Computed values

compound & symmetry & system & method & remark & result \\
\hline
amorphous indium gallium oxide with an atomic In:Ga ratio of 1:1 & - & O atom (neighbours Ga at 1.88 Å (which has 5 O), In at 2.15 Å (5 O), In at 2.16 Å (5 O), In at 2.33 Å (7 O)), pristine structure from quench run 1 & LAK ΔSCF on r²SCAN geometries & not checked against measurements; a learned potential made the glass & O 1s chemical shift in binding energy, referenced to the average of all O sites in the defect-free film -0.13 eV \\
cuprite (cuprous oxide) & - & ($\mathrm{Cl_{O}}$–$\mathrm{V_{O}}$) defect complex, charge -1, atom: O with 4 Cu at 1.82 to 1.90 Å, 4.2 Å from the defect & PBEsol ΔSCF on r²SCAN geometries & such values missed their lab check & O 1s BE shift vs. pristine crystal -1.00 eV \\
α-quartz SiO2 & P3221 & C on Si's site next to a vacancy of O, charge -2, atom: O with 1 C at 1.45 Å and 1 Si at 1.61 Å, 1.3 Å from the defect & HSE06 ΔSCF on r²SCAN geometries & such values missed their lab check & O 1s BE shift vs. pristine crystal -2.52 eV \\
InGaZnO$_{4}$ (IGZO) & P2/m, monoclinic & ($\mathrm{Hf_{In}}$–$\mathrm{V_{In}}$) defect complex, Ga and Zn ordered in rows, charge -2, on the In site with 6 O at 2.15 to 2.21 Å and the In site with 6 O at 2.17 to 2.23 Å, atom: O with 1 Zn at 1.92 Å, 1 Hf at 1.97 Å and 1 In at 2.13 Å, 2.0 Å from the defect & r²SCAN ΔSCF & such values missed their lab check & ΔE$_{B}$(O 1s) relative to the same site in the perfect lattice -0.95 eV; O 1s XPS chemical shift vs. the mean of all oxygen sites in the defect-free crystal -1.19 eV; initial-state O 1s binding-energy shift with respect to the corresponding site in the pristine crystal -1.17 eV; final-state contribution to the O 1s core-level shift relative to the same site in the perfect crystal 0.22 eV \\
amorphous indium gallium oxide with an atomic In:Ga ratio of 1:2 & - & O atom (of those within 4 Å) whose 1s level changes most at an O vacancy holding one H (charge -1; with two electrons trapped on metals) & HSE06 ΔSCF on r²SCAN geometries & not checked against measurements; a learned potential made the glass; without the cell's charged background, about 0.2 eV higher per unit of positive charge; some sites may ionize in a larger cell; most sites are probably less stable than at charge +1 & average O 1s chemical shift from the mean oxygen binding energy in the defect-free film (5 sites) -0.42 eV; O 1s core-level binding energy shift relative to the O average in the defect-free film (minimum over 5 sites) -1.19 eV; highest of 5 site-resolved oxygen 1s binding-energy shifts, with the oxygen mean in the defect-free film taken as zero 0.05 eV \\
a-InGaZnO (In:Ga:Zn = 3:1:1) & - & O atom (neighbours Zn at 1.92 Å (which has 4 O), Zn at 1.94 Å (4 O), Zn at 1.96 Å (4 O), In at 2.17 Å (6 O); 2.98 Å from the defect) at an O vacancy (charge 0; the missing O was bonded to 2 In and 2 Zn; nearest metals In at 1.7 Å, Zn at 2.1 Å, In at 2.2 Å, Zn at 2.6 Å and Ga at 3.2 Å) & LAK ΔSCF on r²SCAN geometries & not checked against measurements; a learned potential made the glass & O 1s chemical shift in binding energy, referenced to the average of all O sites in the defect-free film 0.09 eV \\
a-InGaZnO (In:Ga:Zn = 5:1:6) & - & O atom (neighbours Zn at 1.98 Å (which has 4 O), In at 2.10 Å (6 O), In at 2.15 Å (6 O), In at 2.28 Å (6 O)), pristine structure from quench run 3 & r²SCAN ΔSCF & not checked against measurements; a learned potential made the glass & O 1s chemical shift in binding energy, referenced to the average of all O sites in the defect-free film -0.21 eV \\
SiO$_{2}$/Si(001) stack (structure 2) & - & O atom (bonded to 2 Si at 1.62 to 1.67 Å with an angle of 119°; 1.4 Å from the defect's centre; 1.3 Å into the Si from the interface) at a regular Si-Si bond with added H and NH2 (charge 0; 0.4 Å into the Si from the interface) in a stack & r²SCAN ΔSCF on HSE06 geometries & atoms' shifts narrowly missed their lab check; one small model of the interface & O 1s binding energy shift with respect to the same atom without the defect -0.20 eV \\
a-InGaZnO (In:Ga:Zn = 4:1:1) & - & O atom (neighbours Ga at 1.86 Å (which has 4 O), Zn at 2.01 Å (4 O), In at 2.14 Å (5 O), In at 2.28 Å (5 O); 2.78 Å from the defect) at an O vacancy holding one H (charge +1; as H on metal; the missing O was bonded to 3 In and 1 Ga; nearest metals In at 2.2 Å, In at 2.2 Å, In at 2.3 Å, Ga at 2.4 Å and In at 3.1 Å) & HSE06 ΔSCF on r²SCAN geometries & not checked against measurements; a learned potential made the glass; without the cell's charged background, about 0.2 eV higher per unit of positive charge & O 1s chemical shift in binding energy, referenced to the average of all O sites in the defect-free film 0.41 eV \\
pristine RuAl (110) facet & - & O atom (bonded to N, and to Ru of the surface) of intact adsorbed Co(CO)3(NO), at a coverage of 1.00/nm² & PBEsol ΔSCF on r²SCAN+rVV10 geometries & not checked against measurements; at best metastable, as a reacted form is lower & O 1s binding energy shift relative to O bonded to N in gas-phase Co(CO)$_{3}$(NO) (work function of the adsorbate-free surface added) -4.51 eV \\
all-amorphous HfO$_{2}$-on-Al$_{2}$O$_{3}$ stack & - & O atom (bonded to 3 Al at 1.79 to 2.19 Å and 1 Hf at 2.34 Å; 2.4 Å from the defect's centre; 1.5 Å into the amorphous Al2O3 from the interface) at an O vacancy (charge +2; 0.3 Å into the amorphous Al2O3 from the interface) in a stack & PBEsol ΔSCF on HSE06 geometries & atoms' shifts narrowly missed their lab check; one small model of the interface; includes a wider rearrangement of the stack; atoms move off their sites; the defect has rebonded away from its first site; the band offset between the layers probably has the wrong sign & O 1s core-level shift with respect to the mean binding energy in the interior of a-HfO$_{2}$ without the defect 1.48 eV; O 1s core-level shift in the initial-state approximation, relative to the average for atoms inside the amorphous HfO$_{2}$ in the absence of the defect 0.82 eV; final-state contribution to the O 1s core-level shift relative to the mean line inside defect-free amorphous HfO$_{2}$ 0.66 eV \\
β-Ga2O3 & C2/m & S on O's site next to a vacancy of O, charge +2, on the O site with 4 Ga at 1.87 to 2.07 Å and the O site with 3 Ga at 1.84 to 1.94 Å, atom: O with 4 Ga at 1.88 to 2.06 Å, 4.6 Å from the defect & HSE06 ΔSCF on r²SCAN geometries & such values missed their lab check & ΔE$_{B}$(O 1s) relative to the same site in the perfect lattice 1.15 eV; O 1s XPS chemical shift vs. the mean of all oxygen sites in the defect-free crystal 0.92 eV \\
clean Cu(111) & - & O atom (bonded to Ru, and to 3 Cu of the surface; one of 3 alike) of intact adsorbed RuO4, at a coverage of 1.14/nm² & RPBE ΔSCF on r²SCAN+rVV10 geometries & not checked against measurements & O 1s binding energy shift relative to O bonded to Ru in gas-phase RuO$_{4}$ (work function of the adsorbate-free surface added) -4.76 eV \\
hexagonal lanthanum oxide & - & $\mathrm{Sb_{La}}$, charge +2, on the O site with 4 La at 2.37 to 2.45 Å, atom: O with 1 Sb at 2.07 Å and 4 La at 2.63 to 2.92 Å, 2.1 Å from the defect & r²SCAN ΔSCF & such values missed their lab check & ΔE$_{B}$(O 1s) relative to the same site in the perfect lattice 1.03 eV; O 1s XPS chemical shift vs. the mean of all oxygen sites in the defect-free crystal 0.77 eV; initial-state O 1s binding-energy shift with respect to the corresponding site in the pristine crystal 0.87 eV; final-state contribution to the O 1s core-level shift relative to the same site in the perfect crystal 0.16 eV \\
a-InGaZnO (In:Ga:Zn = 1:2:1) & - & O atom (neighbours Ga at 1.83 Å (which has 4 O), Ga at 1.85 Å (4 O), Zn at 1.99 Å (4 O); 3.11 Å from the defect) at an O vacancy (charge +2; the missing O was bonded to 3 Ga; nearest metals Ga at 2.5 Å, Ga at 2.6 Å, Ga at 2.8 Å, Zn at 3.5 Å and Ga at 3.6 Å) & r²SCAN ΔSCF & not checked against measurements; a learned potential made the glass; includes a lasting rearrangement of the glass; without the cell's charged background, about 0.2 eV higher per unit of positive charge & O 1s chemical shift in binding energy, referenced to the average of all O sites in the defect-free film 0.42 eV \\
(010)-oriented monoclinic HfO$_{2}$ between two (001)-oriented TiN electrodes & - & O atom (bonded to 3 Hf at 2.10 to 2.21 Å and 1 Ti at 2.23 Å; 2.1 Å into the monoclinic HfO2(010) from the electrode's outer plane) in a stack & r²SCAN ΔSCF & atoms' shifts narrowly missed their lab check; one small model of the interface; the stack has a lower, rebuilt form; the shift's zero is unsure by a few tenths of an eV & ΔBE(O 1s) vs. the mean in monoclinic HfO$_{2}$(010) at 3–5.5 Å from the metal 0.22 eV \\